First-principles data

compound & symmetry & theory & result \\
\hline
PtPd$_{2}$I$_{6}$ & C2/m & r2SCAN+rVV10 & mean Bader effective charge Q$_{B}$ of Pd 0.15 e; mean Bader effective charge Q$_{B}$ of Pt -0.01 e; mean Bader effective charge Q$_{B}$ of I -0.05 e \\
SnCuPt$_{6}$ & P4/mmm & r²SCAN & mean Bader effective charge Q$_{B}$ of Pt -0.29 e; mean Bader effective charge Q$_{B}$ of Cu 0.49 e; mean Bader effective charge Q$_{B}$ of Sn 1.27 e \\
SnHfAs$_{2}$ & P-6m2 & r²SCAN & mean Bader effective charge Q$_{B}$ of Hf 1.77 e; mean Bader effective charge Q$_{B}$ of Sn 0.74 e; mean Bader effective charge Q$_{B}$ of As -1.26 e \\
Ni6SiAs & P4/mmm & r²SCAN & mean Bader effective charge Q$_{B}$ of Ni -0.05 e; mean Bader effective charge Q$_{B}$ of Si 0.45 e; mean Bader effective charge Q$_{B}$ of As -0.16 e \\
NiTi$_{2}$B$_{2}$ & Cmmm & r²SCAN & mean Bader effective charge Q$_{B}$ of Ti 1.47 e; mean Bader effective charge Q$_{B}$ of Ni -0.87 e; mean Bader effective charge Q$_{B}$ of B -1.04 e \\
Fe$_{4}$LuBaO$_{7}$ & P2$_{1}$ & r2SCAN+U & mean Bader effective charge Q$_{B}$ of Ba 1.58 e; mean Bader effective charge Q$_{B}$ of Lu 2.23 e; mean Bader effective charge Q$_{B}$ of Fe 1.45 e; mean Bader effective charge Q$_{B}$ of O -1.37 e \\
Mn$_{3}$Li$_{4}$O$_{7}$ & P-1 & r2SCAN+U & mean Bader effective charge Q$_{B}$ of Li 0.90 e; mean Bader effective charge Q$_{B}$ of Mn 1.84 e; mean Bader effective charge Q$_{B}$ of O -1.31 e \\
SnTb₂S₅ & Pbam & r²SCAN & mean Bader effective charge Q$_{B}$ of Tb 1.96 e; mean Bader effective charge Q$_{B}$ of Sn 1.70 e; mean Bader effective charge Q$_{B}$ of S -1.13 e \\
V2CrIrN & P4/mmm & r²SCAN & mean Bader effective charge Q$_{B}$ of V 1.29 e; mean Bader effective charge Q$_{B}$ of Cr 0.98 e; mean Bader effective charge Q$_{B}$ of Ir -1.81 e; mean Bader effective charge Q$_{B}$ of N -1.76 e \\
VTi$_{8}$Ge$_{2}$ & C2/m & r²SCAN & mean Bader effective charge Q$_{B}$ of Ti 0.60 e; mean Bader effective charge Q$_{B}$ of V -0.87 e; mean Bader effective charge Q$_{B}$ of Ge -1.96 e \\
Al$_{9}$Ni$_{3}$Mg & C2/m & r²SCAN & mean Bader effective charge Q$_{B}$ of Mg 1.63 e; mean Bader effective charge Q$_{B}$ of Ni -2.54 e; mean Bader effective charge Q$_{B}$ of Al 0.67 e \\
α-HgNa & - & r²SCAN & mean Bader effective charge Q$_{B}$ of Na 0.78 e; mean Bader effective charge Q$_{B}$ of Hg -0.78 e \\